DFT results

Calculations on SiGe2 [#58] with DFT (PBE) yield a lowest optical phonon at the zone centre (negative if imaginary) of 55.82 cm⁻¹.
Calculations on a sheet of TaSe2 (+2% uniaxial strain in its plane, at right angles to a shortest lattice vector) with DFT (PBEsol) yield a lowest optical phonon at the zone centre (negative if imaginary) of 133.3 cm⁻¹.
Calculations on C40 CrSi2 [#180] (under uniaxial strain of +2% in the [0001] direction) with SevenNet-0 (machine-learned potential) yield a lowest optical phonon at the zone centre (negative if imaginary) of 117.6 cm⁻¹.
Calculations on TaTi [#65] (in the TiMo lattice) with DFT (PBE) yield a lowest optical phonon at the zone centre (negative if imaginary) of -64.56 cm⁻¹.
Calculations on ZnCdMg2O4 [#156] (external pressure of 1.5 GPa) with PBE+U yield a lowest optical phonon at the zone centre (negative if imaginary) of 54.71 cm⁻¹.
With r2SCAN+D3(BJ), we obtain for Au2ScGaS4 [P-3m1] a lowest optical phonon at the zone centre (negative if imaginary) of 20.43 cm⁻¹.
With MACE-MPA-0 (machine-learned potential), we obtain for AlScYN3 [#38] a lowest optical phonon at the zone centre (negative if imaginary) of -275.2 cm⁻¹.
With DFT (PBE), we obtain for Al2IrRh [#123] (in the RhCoAl2 lattice) a lowest optical phonon at the zone centre (negative if imaginary) of 140.6 cm⁻¹.
With PET-OMAD-S (machine-learned potential), we obtain for AlScMgO4 [#160] (external pressure of 8 GPa) a lowest optical phonon at the zone centre (negative if imaginary) of 139.1 cm⁻¹.
Calculations on marcasite-type RuSb2 [Pnnm] (+2.4% biaxial strain in the (001) plane) with DFT (PBE) yield a lowest optical phonon at the zone centre (negative if imaginary) of 83.15 cm⁻¹.
Calculations on Hf2SnO6 [P-3m1] (at 7.5 GPa) with DFT (PBEsol) yield a lowest optical phonon at the zone centre (negative if imaginary) of 93.68 cm⁻¹.
With RPBE, we obtain for CsCl-type GaCo (under uniaxial strain of -3.6% in the [110] direction) a lowest optical phonon at the zone centre (negative if imaginary) of 205.7 cm⁻¹.
Calculations on InScN2 [#31] (+2.4% strain along the [001] axis, no transverse cell relaxation) with DFT (PBEsol) yield a lowest optical phonon at the zone centre (negative if imaginary) of 95.42 cm⁻¹, a mean electronic relative permittivity of 7.067 and a long-wavelength refractive index (mean over directions) of 2.659.
With DFT (PBE), we obtain for TiSi [#65] (-2.4% strain along the [001] axis, no transverse cell relaxation) a lowest optical phonon at the zone centre (negative if imaginary) of 139.3 cm⁻¹.
Calculations on Mg5Se2Te3 [#119] with RPBE yield a lowest optical phonon at the zone centre (negative if imaginary) of 26.26 cm⁻¹.
With SevenNet-0 (machine-learned potential), we obtain for SnPbCs2F6 [#123] a lowest optical phonon at the zone centre (negative if imaginary) of -183.3 cm⁻¹.